Relaxed structures from a DFT study of interstitial H in amorphous In-La oxide (In:La = 5:1)

They can include metastable forms and reference structures, such as a clean host or a free molecule. Learned potentials proposed many of the starting structures, and made any amorphous part.

A periodic cell (HIn50La10O90, charge +1), relaxed in r2SCAN:
151
Lattice="12.749 0 0 0 12.749 0 0 0 12.749" pbc="T T T"
In 8.671 0.52 0.081
O 0.322 6.594 0.098
La 6.121 10.244 0.222
In 3.63 3.676 0.256
In 9.642 3.944 0.416
In 7.777 6.859 0.425
O 3.024 6.086 0.502
In 5.466 0.528 0.91
O 11.263 8.417 1.024
O 7.169 1.768 1.061
O 5.803 6.722 1.126
O 8.019 8.909 1.213
O 12.531 3.264 1.321
In 1.077 4.986 1.281
In 11.696 12.24 1.32
O 9.47 5.927 1.431
O 9.514 11.932 1.431
O 1.013 0.22 1.563
In 3.621 7.855 1.681
O 1.778 8.969 1.727
La 2.659 11.399 1.709
O 5.168 3.76 1.778
O 2.39 3.297 2.043
O 9.558 2.784 2.09
O 6.469 11.839 2.312
O 4.056 0.633 2.448
In 9.945 9.222 2.4
O 4.797 9.498 2.561
In 0.815 1.934 2.739
O 11.738 10.497 2.736
In 7.581 2.563 2.877
In 5.72 5.494 2.893
O 0.768 5.963 3.072
In 6.771 8.904 3.185
O 11.709 0.541 3.261
In 4.029 2.687 3.269
La 0.206 8.216 3.265
In 8.377 11.979 3.266
In 9.147 5.92 3.547
O 4.238 6.958 3.49
O 7.242 6.938 3.631
O 10.544 7.625 3.668
O 8.543 9.969 3.729
In 10.625 2.277 3.889
O 7.372 4.35 3.877
O 8.732 1.153 4.036
In 5.332 12.535 4.047
O 5.858 1.874 4.125
O 10.461 4.431 4.287
O 12.685 2.826 4.391
O 3.558 11.425 4.374
In 12.576 4.873 4.523
In 11.847 11.542 4.546
O 4.528 4.448 4.57
O 2.635 1.8 4.713
In 4.002 9.402 4.795
O 2.206 8.257 4.863
In 3.254 6.204 5.114
O 7.087 12.004 5.132
O 6.037 9.083 5.21
O 12.136 9.406 5.341
In 6.153 3.404 5.624
O 1.725 4.939 5.72
O 9.087 6.502 5.739
O 0.841 11.541 5.749
O 10.142 11.826 5.675
In 10.649 7.959 5.782
In 2.471 12.74 5.794
O 11.974 6.204 6.039
In 8.641 0.589 6.143
O 10.29 2.052 6.14
La 6.913 6.962 6.282
In 2.528 3.103 6.388
In 7.438 10.421 6.434
In 1.15 9.433 6.48
La 9.937 4.58 6.641
O 8.964 9.027 6.731
O 7.055 1.804 6.862
O 7.436 4.54 6.877
O 4.174 12.613 6.948
O 4.568 3.016 7.034
O 4.398 6.508 6.961
O 3.238 9.634 6.963
O 1.278 1.604 7.385
In 11.868 1.887 7.534
In 0.685 5.604 7.559
O 12.037 3.995 7.68
O 1.399 7.634 7.757
O 11.347 8.349 7.843
La 10.612 10.945 7.815
O 8.345 11.978 7.839
O 6.134 9.946 7.933
In 5.272 1.234 8.118
O 2.182 4.182 8.319
In 3.404 7.793 8.298
In 4.264 10.935 8.3
In 7.859 2.999 8.436
O 7.469 7.289 8.607
In 9.488 7.923 8.639
O 0.458 10.267 8.57
H 1.33 10.65 8.828
O 11.515 0.272 8.858
O 9.877 2.862 8.928
La 4.489 4.549 9.019
O 9.747 5.797 9.004
In 1.714 2.412 9.382
In 0.012 8.187 9.396
O 3.832 2.074 9.516
O 9.589 9.789 9.496
O 5.284 12.302 9.545
O 6.943 1.555 9.636
O 6.81 4.339 9.621
O 4.311 9.124 9.625
In 11.303 4.507 9.745
O 0.146 5.99 9.652
In 6.431 8.794 9.66
O 2.664 11.441 9.826
In 7.409 12.152 9.927
O 3.428 6.425 10.026
O 12.419 2.719 10.139
In 8.002 5.906 10.322
In 10.429 1.368 10.409
La 0.31 12.003 10.821
In 3.751 0.366 10.916
O 1.553 8.338 10.917
O 7.227 10.192 10.924
O 9.317 12.358 10.911
O 1.694 1.148 11.111
O 6.492 7.253 11.144
O 11.594 8.424 11.094
In 1.649 6.151 11.225
In 3.071 9.809 11.213
O 4.782 4.507 11.463
O 9.131 7.356 11.563
La 6.61 2.926 11.652
La 9.691 9.861 11.72
O 9.135 2.311 11.829
O 11.012 4.737 11.815
In 4.721 6.576 11.933
O 1.727 4.07 11.983
O 11.683 0.842 12.188
In 0.254 2.484 12.198
O 7.872 4.863 12.242
O 6.819 12.482 12.169
O 4.468 1.816 12.33
O 1.596 10.723 12.385
O 11.738 10.886 12.417
In 10.976 6.75 12.459
O 4.267 8.68 12.523
O 4.173 11.691 12.604
In 0.293 9.032 12.67

A periodic cell (HIn50La10O90, charge +1), relaxed in HSE06:
151
Lattice="12.749 0 0 0 12.749 0 0 0 12.749" pbc="T T T"
In 8.64 0.52 0.073
O 0.32 6.58 0.076
La 6.124 10.264 0.243
In 3.629 3.671 0.256
In 9.633 3.95 0.416
In 7.788 6.853 0.424
O 3.027 6.117 0.484
In 5.457 0.553 0.905
O 11.284 8.401 1.034
O 7.158 1.792 1.056
O 5.833 6.689 1.117
O 8.015 8.901 1.22
O 12.534 3.27 1.256
In 1.077 4.988 1.265
In 11.68 12.22 1.322
O 9.449 5.92 1.445
O 9.508 11.975 1.423
O 0.995 0.191 1.569
In 3.622 7.862 1.686
O 1.788 8.98 1.742
La 2.658 11.406 1.693
O 5.121 3.757 1.79
O 2.373 3.282 2.038
O 9.559 2.82 2.109
O 6.481 11.865 2.298
O 4.06 0.636 2.448
In 9.95 9.192 2.399
O 4.835 9.461 2.591
In 0.767 1.943 2.66
O 11.707 10.492 2.749
In 7.593 2.552 2.879
In 5.717 5.473 2.885
O 0.717 5.962 3.042
In 6.791 8.879 3.21
In 8.381 11.973 3.249
O 11.695 0.537 3.25
In 4.012 2.684 3.28
La 0.218 8.216 3.262
O 4.206 6.882 3.443
In 9.148 5.91 3.556
O 7.239 6.919 3.659
O 10.544 7.619 3.675
O 8.547 9.973 3.696
In 10.622 2.275 3.898
O 7.358 4.337 3.854
O 8.739 1.136 4.033
In 5.366 12.544 4.019
O 5.864 1.872 4.116
O 12.681 2.841 4.311
O 10.455 4.433 4.311
O 3.626 11.429 4.388
In 12.578 4.874 4.516
In 11.863 11.543 4.545
O 4.538 4.429 4.589
O 2.684 1.805 4.768
In 4.028 9.415 4.824
O 2.252 8.259 4.861
In 3.276 6.194 5.118
O 7.102 11.981 5.128
O 6.048 9.052 5.241
O 12.178 9.376 5.325
In 6.15 3.382 5.627
O 1.736 4.937 5.716
O 0.889 11.521 5.687
O 10.203 11.851 5.713
O 9.1 6.518 5.764
In 10.67 7.96 5.779
In 2.503 12.726 5.766
O 11.986 6.192 6.033
In 8.649 0.579 6.138
O 10.29 2.059 6.147
La 6.916 6.918 6.277
In 2.542 3.108 6.408
In 1.173 9.426 6.471
In 7.429 10.418 6.46
La 9.944 4.587 6.641
O 8.994 9.069 6.718
O 7.461 4.513 6.848
O 7.056 1.787 6.867
O 4.402 6.522 6.954
O 3.243 9.638 6.978
O 4.122 12.621 7.014
O 4.583 3.026 7.062
O 1.234 1.646 7.392
In 11.836 1.906 7.571
In 0.685 5.6 7.556
O 12.013 4.014 7.696
O 1.403 7.631 7.758
O 11.342 8.346 7.842
La 10.595 10.956 7.837
O 8.355 11.985 7.837
O 6.142 10.013 7.979
In 5.26 1.241 8.131
O 2.181 4.187 8.317
In 3.402 7.782 8.297
In 4.249 10.941 8.329
In 7.853 2.995 8.429
O 7.459 7.321 8.585
In 9.472 7.93 8.596
O 0.454 10.262 8.563
H 1.317 10.642 8.831
O 11.506 0.28 8.881
O 9.863 2.857 8.943
O 9.73 5.814 9.011
La 4.468 4.529 9.058
In 1.705 2.406 9.359
In 0.004 8.183 9.39
O 3.814 2.08 9.518
O 9.575 9.768 9.495
O 6.932 1.566 9.638
O 6.808 4.347 9.602
O 0.147 5.997 9.645
O 4.304 9.111 9.619
O 5.273 12.32 9.562
In 11.291 4.526 9.745
In 6.424 8.805 9.666
O 2.67 11.428 9.861
In 7.387 12.153 9.933
O 3.427 6.42 10.029
O 12.426 2.752 10.125
In 7.993 5.918 10.312
In 10.417 1.358 10.422
La 0.321 12.004 10.843
In 3.747 0.372 10.922
O 1.543 8.337 10.913
O 7.215 10.192 10.941
O 9.284 12.363 10.909
O 1.69 1.152 11.091
O 6.479 7.24 11.113
O 11.597 8.427 11.093
In 1.653 6.157 11.219
In 3.066 9.784 11.217
O 4.792 4.506 11.476
La 6.621 2.941 11.641
O 9.126 7.363 11.583
La 9.686 9.848 11.697
O 9.141 2.301 11.849
O 10.977 4.758 11.805
In 4.734 6.573 11.948
O 1.742 4.082 11.992
O 11.708 0.84 12.154
In 0.26 2.495 12.152
O 7.883 4.863 12.218
O 6.803 12.482 12.183
O 4.476 1.826 12.315
In 10.978 6.758 12.448
O 1.597 10.704 12.389
O 11.728 10.882 12.418
O 4.284 8.696 12.535
O 4.169 11.711 12.632
In 0.285 9.031 12.662

A periodic cell (HIn50La10O90, charge -1), relaxed in r2SCAN:
151
Lattice="12.749 0 0 0 12.749 0 0 0 12.749" pbc="T T T"
In 8.69 0.503 0.128
La 6.117 10.161 0.15
O 0.285 6.558 0.23
In 3.632 3.6 0.308
In 9.651 3.939 0.434
In 7.804 6.843 0.421
O 2.971 6.055 0.525
O 11.166 8.493 0.917
In 5.505 0.445 0.955
O 7.181 1.722 1.096
O 5.87 6.664 1.137
O 8.018 8.907 1.178
In 11.76 12.231 1.257
O 12.556 3.24 1.375
In 1.103 4.957 1.383
O 9.574 11.91 1.444
O 9.476 5.95 1.457
O 1.053 0.227 1.601
In 3.483 7.924 1.616
O 1.659 8.994 1.713
La 2.684 11.381 1.733
O 5.186 3.732 1.807
O 9.531 2.828 2.123
O 2.405 3.265 2.105
In 9.952 9.221 2.404
O 6.519 11.794 2.361
O 4.092 0.619 2.491
O 4.754 9.463 2.496
O 11.788 10.5 2.728
In 0.809 1.913 2.807
In 7.546 2.584 2.899
In 5.693 5.51 2.93
O 11.694 0.577 3.224
O 0.958 5.953 3.232
O 4.033 6.795 3.199
In 6.761 8.961 3.159
In 4.052 2.67 3.329
In 8.441 12.001 3.319
La 0.169 8.271 3.39
In 9.082 5.962 3.601
O 7.176 6.979 3.635
O 10.548 7.644 3.701
O 8.573 9.985 3.69
In 10.605 2.316 3.916
O 7.352 4.368 3.905
O 8.731 1.202 4.044
In 5.372 12.501 4.078
O 5.869 1.881 4.187
O 10.444 4.476 4.317
O 12.662 2.837 4.427
O 3.609 11.379 4.375
In 11.825 11.599 4.527
O 4.484 4.441 4.591
In 12.547 4.879 4.584
O 2.637 1.797 4.77
In 2.977 6.189 4.785
O 2.01 8.464 4.795
In 4 9.297 4.89
O 6.107 9.296 5.126
O 7.129 12.079 5.159
O 11.999 9.517 5.486
O 10.101 11.906 5.604
In 6.162 3.463 5.67
O 9.012 6.529 5.74
O 0.813 11.648 5.716
O 1.707 4.912 5.796
In 2.55 12.678 5.764
In 10.547 7.979 5.88
O 11.997 6.259 6.042
O 4.305 7.327 5.955
In 8.648 0.627 6.171
O 10.273 2.117 6.172
In 2.554 3.101 6.462
La 6.887 7.189 6.513
In 7.392 10.487 6.472
In 1.056 9.609 6.607
La 9.919 4.671 6.712
O 8.953 9.165 6.692
O 7.047 1.814 6.896
O 7.485 4.524 6.95
O 3.149 9.854 6.916
O 4.213 12.644 6.976
O 4.595 3.077 7.111
O 1.266 1.676 7.478
In 11.837 1.919 7.6
In 0.698 5.648 7.608
O 12.049 4.036 7.718
La 10.604 10.801 7.735
O 1.535 7.632 7.78
O 6.006 9.718 7.822
In 3.614 7.922 7.86
O 11.29 8.145 7.916
O 8.289 11.98 7.864
In 5.306 1.25 8.168
O 2.233 4.248 8.405
In 4.247 10.955 8.351
In 7.923 2.944 8.467
O 5.198 6.716 8.453
O 0.268 10.252 8.578
O 7.82 7.39 8.754
O 11.518 0.244 8.864
O 9.939 2.762 8.949
La 4.535 4.613 9.098
O 9.78 5.642 9.146
In 9.806 7.835 9.299
In 1.758 2.446 9.447
In 0.131 8.258 9.367
O 5.341 12.28 9.544
O 3.869 2.034 9.572
In 6.287 8.579 9.603
O 4.166 9.092 9.579
O 9.69 9.901 9.585
O 7.008 1.508 9.688
O 6.819 4.227 9.666
O 0.183 5.997 9.707
In 11.371 4.463 9.814
O 2.753 11.504 9.902
In 7.441 12.077 9.937
O 12.452 2.693 10.195
In 7.94 5.843 10.305
In 10.466 1.3 10.454
H 3.223 6.309 10.458
La 0.402 11.873 10.529
O 7.134 10.082 10.821
In 3.769 0.343 10.963
O 1.482 8.318 11.047
O 11.487 8.275 10.959
O 9.31 12.336 10.982
O 1.697 1.104 11.11
O 6.459 7.17 11.197
In 3.035 9.771 11.185
In 1.601 6.122 11.344
O 4.771 4.468 11.505
O 9.125 7.334 11.52
La 6.634 2.867 11.679
La 9.692 9.945 11.785
O 9.156 2.285 11.863
O 11.056 4.718 11.884
O 1.735 3.999 12.053
In 4.747 6.487 12.09
O 11.691 0.804 12.221
O 6.865 12.392 12.213
In 0.303 2.387 12.26
O 7.888 4.83 12.253
O 11.792 10.863 12.314
O 4.503 1.765 12.384
O 1.634 10.75 12.378
In 10.971 6.733 12.48
O 4.232 8.612 12.478
In 0.269 9.085 12.704
O 4.216 11.666 12.669

A periodic cell (HIn50La10O90, charge -1), relaxed in HSE06:
151
Lattice="12.749 0 0 0 12.749 0 0 0 12.749" pbc="T T T"
In 8.657 0.506 0.113
O 0.272 6.553 0.188
La 6.123 10.195 0.17
In 3.626 3.598 0.307
In 9.64 3.947 0.44
In 7.812 6.841 0.43
O 2.955 6.107 0.481
O 11.15 8.498 0.885
In 5.489 0.481 0.951
O 7.171 1.744 1.097
O 5.897 6.633 1.146
O 7.992 8.9 1.196
In 11.745 12.221 1.249
O 12.551 3.236 1.306
In 1.083 4.961 1.355
O 9.566 11.947 1.423
O 9.454 5.948 1.477
O 1.034 0.2 1.609
In 3.467 7.926 1.64
O 1.652 9.002 1.728
La 2.679 11.396 1.715
O 5.139 3.73 1.814
O 9.535 2.86 2.143
O 2.383 3.259 2.104
O 6.509 11.813 2.34
In 9.967 9.195 2.406
O 4.091 0.631 2.492
O 4.756 9.389 2.597
In 0.761 1.927 2.73
O 11.762 10.497 2.737
In 7.566 2.571 2.907
In 5.693 5.485 2.931
O 3.951 6.652 3.126
O 11.683 0.573 3.215
O 0.84 5.96 3.169
In 6.787 8.931 3.189
In 4.036 2.675 3.339
In 8.424 11.998 3.276
La 0.191 8.272 3.423
In 9.079 5.952 3.617
O 7.166 6.954 3.66
O 10.551 7.645 3.712
O 8.586 10.001 3.652
In 10.605 2.312 3.928
O 7.343 4.35 3.889
O 8.747 1.174 4.034
In 5.399 12.522 4.058
O 5.876 1.883 4.177
O 10.432 4.472 4.344
O 12.659 2.855 4.354
O 3.669 11.397 4.393
In 11.839 11.601 4.527
O 4.51 4.425 4.619
In 12.539 4.884 4.572
O 2.695 1.808 4.826
In 3.033 6.188 4.824
O 2.05 8.454 4.787
In 4.032 9.319 4.891
O 7.148 12.062 5.144
O 6.147 9.28 5.156
O 12.032 9.497 5.486
In 6.17 3.442 5.679
O 0.863 11.627 5.659
O 10.186 11.943 5.683
In 2.579 12.678 5.745
O 1.723 4.921 5.776
O 9.016 6.539 5.752
O 4.342 7.357 5.934
In 10.555 7.981 5.883
O 12.002 6.244 6.045
In 8.659 0.612 6.165
O 10.271 2.123 6.18
In 2.573 3.114 6.477
La 6.891 7.198 6.524
In 7.398 10.492 6.492
In 1.077 9.617 6.606
La 9.924 4.676 6.713
O 8.979 9.196 6.678
O 7.051 1.786 6.902
O 7.521 4.481 6.934
O 3.165 9.844 6.924
O 4.166 12.646 7.037
O 4.615 3.088 7.138
O 1.231 1.718 7.474
In 11.811 1.931 7.632
In 0.7 5.64 7.601
O 12.03 4.047 7.732
O 1.548 7.624 7.776
La 10.608 10.792 7.753
In 3.621 7.918 7.851
O 11.278 8.146 7.914
O 6.017 9.744 7.852
O 8.29 11.98 7.866
In 5.297 1.253 8.176
O 2.243 4.25 8.391
O 5.18 6.685 8.406
In 4.244 10.951 8.372
In 7.921 2.933 8.463
O 0.271 10.243 8.569
O 7.809 7.405 8.761
O 11.532 0.254 8.896
O 9.929 2.745 8.967
La 4.533 4.614 9.12
O 9.766 5.649 9.158
In 9.8 7.833 9.291
In 1.754 2.442 9.419
In 0.125 8.253 9.352
O 3.852 2.029 9.567
In 6.294 8.598 9.621
O 4.169 9.073 9.582
O 9.665 9.89 9.587
O 5.34 12.285 9.55
O 6.994 1.518 9.693
O 6.824 4.229 9.659
O 0.188 6 9.693
In 11.364 4.481 9.815
O 2.77 11.482 9.936
In 7.43 12.083 9.936
O 12.468 2.732 10.188
In 7.929 5.849 10.307
H 3.205 6.306 10.423
In 10.46 1.286 10.468
La 0.421 11.867 10.546
O 7.121 10.095 10.849
O 11.458 8.257 10.919
In 3.771 0.347 10.958
O 1.457 8.333 11.044
O 9.285 12.337 10.982
O 1.695 1.102 11.082
O 6.43 7.156 11.175
In 3.036 9.741 11.193
In 1.605 6.132 11.33
O 4.773 4.479 11.518
O 9.102 7.345 11.534
La 6.638 2.885 11.671
La 9.701 9.934 11.768
O 9.165 2.277 11.883
O 11.011 4.739 11.873
O 1.743 4.01 12.07
In 4.758 6.49 12.128
O 11.723 0.786 12.189
In 0.311 2.389 12.215
O 7.891 4.83 12.245
O 6.843 12.409 12.221
O 11.802 10.849 12.31
O 4.504 1.78 12.363
In 10.966 6.744 12.449
O 1.649 10.735 12.386
O 4.248 8.645 12.522
In 0.275 9.083 12.719
O 4.217 11.693 12.7

A periodic cell (In50La10O90), relaxed in r2SCAN:
150
Lattice="12.749 0 0 0 12.749 0 0 0 12.749" pbc="T T T"
In 8.723 0.503 0.079
La 6.191 10.201 0.106
In 3.62 3.631 0.225
O 3.003 6.163 0.256
In 9.678 3.941 0.426
O 0.261 6.512 0.401
In 7.874 6.869 0.459
In 5.514 0.473 0.911
O 11.198 8.517 0.983
O 7.205 1.719 1.066
O 5.94 6.687 1.159
O 8.018 8.923 1.239
In 11.754 12.251 1.253
O 12.532 3.163 1.392
O 9.563 11.915 1.437
In 1.036 4.866 1.463
O 9.514 5.933 1.489
O 1.068 0.223 1.565
In 3.486 7.939 1.555
O 5.178 3.747 1.702
O 1.677 9.022 1.657
La 2.706 11.404 1.687
O 9.57 2.8 2.096
O 2.407 3.269 2.057
O 6.497 11.77 2.331
O 4.103 0.634 2.445
In 9.956 9.277 2.414
O 4.719 9.367 2.612
O 11.801 10.525 2.718
In 0.849 1.871 2.838
In 7.596 2.563 2.87
In 5.683 5.481 2.903
O 3.855 6.534 2.958
O 11.733 0.578 3.223
In 6.784 8.949 3.169
In 4.071 2.676 3.261
O 0.931 5.928 3.263
La 0.164 8.261 3.296
In 8.412 11.998 3.289
In 9.075 5.957 3.613
O 7.136 6.954 3.69
O 10.534 7.649 3.681
O 8.589 9.995 3.745
In 10.628 2.308 3.902
O 7.369 4.35 3.859
O 8.759 1.183 4.031
O 5.89 1.866 4.123
In 5.374 12.502 4.06
O 10.431 4.463 4.324
O 3.59 11.401 4.319
O 12.674 2.828 4.437
O 4.508 4.412 4.55
In 11.854 11.6 4.515
In 12.534 4.86 4.621
O 2.609 1.785 4.687
In 2.903 6.241 4.695
O 2.028 8.418 4.718
In 4.01 9.325 4.824
O 6.141 9.283 5.139
O 7.137 12.064 5.152
O 12.049 9.511 5.417
In 6.171 3.426 5.609
O 10.147 11.902 5.625
In 2.545 12.678 5.729
O 1.724 4.926 5.792
O 9.018 6.555 5.761
O 4.31 7.316 5.843
In 10.614 7.979 5.808
O 0.796 11.665 5.773
O 11.981 6.242 6.052
In 8.667 0.614 6.154
O 10.283 2.12 6.163
In 2.561 3.107 6.392
La 6.784 7.088 6.414
In 7.452 10.45 6.458
In 1.05 9.585 6.604
La 9.905 4.67 6.703
O 9.055 9.134 6.809
O 3.152 9.848 6.85
O 7.08 1.821 6.875
O 7.381 4.556 6.935
O 4.231 12.622 6.908
O 4.588 3.002 7.021
O 1.289 1.726 7.447
In 11.873 1.954 7.554
In 0.725 5.655 7.608
O 12.057 4.065 7.704
La 10.725 10.915 7.736
O 1.523 7.644 7.751
In 3.592 7.924 7.766
O 6.029 9.736 7.802
O 8.334 11.966 7.845
O 11.417 8.166 7.85
In 5.32 1.214 8.113
In 4.256 10.951 8.299
O 2.289 4.303 8.424
O 5.078 6.681 8.43
In 7.917 2.964 8.461
O 0.316 10.256 8.608
O 7.675 7.331 8.68
In 9.604 7.97 8.743
O 11.55 0.295 8.833
O 9.936 2.833 8.937
La 4.658 4.53 8.955
O 9.818 5.766 9.063
In 1.776 2.491 9.425
In 0.125 8.252 9.403
O 3.878 2.018 9.507
O 4.166 9.076 9.512
O 9.85 9.853 9.543
O 5.37 12.267 9.493
In 6.261 8.606 9.582
O 6.978 1.545 9.669
O 6.928 4.298 9.7
O 0.222 5.992 9.73
In 11.356 4.508 9.789
O 2.791 11.507 9.872
In 7.463 12.102 9.906
O 12.458 2.735 10.185
In 8.07 5.918 10.336
In 10.483 1.342 10.422
La 0.438 11.898 10.525
O 7.204 10.088 10.772
In 3.801 0.354 10.915
O 9.339 12.352 10.922
O 1.659 8.164 10.981
O 1.719 1.137 11.088
O 11.71 8.337 11.148
In 3.082 9.747 11.139
O 6.531 7.229 11.183
O 4.675 4.558 11.362
In 1.461 6.104 11.463
O 9.182 7.38 11.582
La 6.656 2.925 11.676
La 9.767 9.887 11.725
O 9.153 2.31 11.832
O 11.051 4.763 11.86
O 1.69 4.02 12.08
In 4.883 6.511 12.11
O 11.669 0.822 12.2
O 6.884 12.414 12.17
O 4.525 1.806 12.323
In 0.302 2.369 12.25
O 7.909 4.868 12.273
O 1.663 10.714 12.292
O 11.814 10.911 12.325
In 10.986 6.76 12.542
O 4.331 8.678 12.47
O 4.243 11.694 12.641
In 0.288 9.121 12.682

A periodic cell (HIn50La10O90, charge +1), relaxed in r2SCAN:
151
Lattice="12.749 0 0 0 12.749 0 0 0 12.749" pbc="T T T"
In 8.724 0.502 0.067
O 0.338 6.551 0.119
La 6.182 10.234 0.215
In 3.66 3.672 0.273
In 9.654 3.942 0.406
In 7.794 6.863 0.42
O 3.052 6.075 0.504
In 5.503 0.508 0.906
O 7.203 1.745 1.047
O 11.278 8.426 1.02
O 5.824 6.709 1.128
O 8.035 8.904 1.225
O 12.556 3.23 1.317
In 1.087 4.958 1.294
In 11.758 12.225 1.271
O 9.479 5.926 1.422
O 9.559 11.899 1.417
O 1.056 0.226 1.575
In 3.642 7.855 1.69
La 2.692 11.395 1.719
O 5.205 3.738 1.79
O 1.793 8.954 1.763
O 9.56 2.802 2.087
O 2.412 3.293 2.058
O 6.517 11.823 2.309
O 4.095 0.625 2.45
In 9.971 9.232 2.382
O 4.812 9.502 2.588
O 11.79 10.479 2.747
In 0.832 1.923 2.761
In 7.575 2.572 2.856
In 5.724 5.49 2.893
O 0.808 5.968 3.076
O 11.714 0.535 3.236
In 6.784 8.91 3.198
In 4.047 2.677 3.279
In 8.428 11.967 3.27
La 0.255 8.222 3.354
In 9.139 5.9 3.526
O 4.246 6.95 3.492
O 7.242 6.937 3.632
O 10.557 7.608 3.621
O 8.576 9.952 3.74
In 10.628 2.273 3.872
O 7.38 4.351 3.876
O 8.729 1.162 4.011
In 5.366 12.522 4.032
O 5.876 1.867 4.131
O 10.461 4.429 4.278
O 12.682 2.816 4.403
O 3.584 11.44 4.398
In 12.586 4.865 4.5
In 11.849 11.547 4.543
O 4.54 4.453 4.577
O 2.638 1.818 4.711
In 4.006 9.418 4.835
O 2.216 8.278 4.913
In 3.237 6.221 5.107
O 7.105 11.989 5.129
O 6.054 9.075 5.232
O 12.107 9.419 5.454
In 6.156 3.396 5.626
O 10.111 11.858 5.617
O 1.726 4.948 5.721
O 9.059 6.517 5.727
In 10.592 7.961 5.689
O 0.845 11.582 5.742
In 2.49 0.015 5.796
O 11.987 6.221 5.962
In 8.612 0.617 6.108
O 10.285 2.07 6.133
La 6.854 6.895 6.252
In 2.542 3.127 6.394
In 7.451 10.406 6.441
La 9.943 4.603 6.628
In 1.144 9.561 6.624
O 9.058 9.08 6.765
O 7.054 1.816 6.87
O 7.448 4.537 6.869
O 4.576 3.021 7.039
O 4.397 6.514 6.952
O 3.255 9.657 6.991
O 4.158 12.631 6.99
O 1.286 1.636 7.379
In 11.888 1.95 7.503
In 0.684 5.652 7.547
O 12.039 4.05 7.68
O 1.42 7.653 7.799
O 11.381 7.936 7.842
H 11.713 8.854 7.764
La 10.566 11.154 7.845
O 8.313 12.021 7.835
O 6.148 9.983 7.953
In 5.279 1.248 8.136
O 2.185 4.204 8.318
In 3.426 7.795 8.305
In 4.258 10.955 8.338
In 7.887 3.004 8.44
O 0.071 10.105 8.497
O 7.428 7.29 8.572
In 9.428 7.929 8.626
O 11.574 0.348 8.844
O 9.905 2.88 8.926
La 4.491 4.541 9.039
O 9.733 5.814 8.993
In 1.716 2.433 9.386
O 3.843 2.099 9.533
In 0.128 8.193 9.517
O 9.763 9.752 9.457
O 6.959 1.573 9.641
O 6.824 4.343 9.615
O 4.322 9.123 9.64
O 5.308 12.322 9.561
O 0.191 5.992 9.678
In 6.425 8.797 9.659
In 11.318 4.539 9.751
O 2.739 11.456 9.905
In 7.419 12.171 9.939
O 3.451 6.424 10.04
O 12.436 2.76 10.166
In 8.013 5.903 10.327
In 10.501 1.394 10.426
La 0.398 11.864 10.644
In 3.762 0.375 10.932
O 7.301 10.177 10.896
O 9.363 12.361 10.857
O 1.626 8.322 11.025
O 1.685 1.101 11.057
O 6.51 7.256 11.141
O 11.641 8.385 11.141
In 1.685 6.112 11.262
In 3.126 9.819 11.261
O 4.809 4.501 11.476
O 9.144 7.365 11.558
La 6.632 2.922 11.653
La 9.756 9.853 11.696
O 9.165 2.301 11.829
O 10.991 4.76 11.805
In 4.744 6.572 11.939
O 1.766 4.026 11.995
O 11.722 0.799 12.169
In 0.317 2.406 12.21
O 7.879 4.861 12.241
O 6.872 12.463 12.161
O 4.489 1.806 12.344
O 1.634 10.732 12.411
O 11.796 10.867 12.369
In 10.996 6.749 12.477
O 4.322 8.678 12.55
O 4.228 11.679 12.631
In 0.332 9.033 12.729
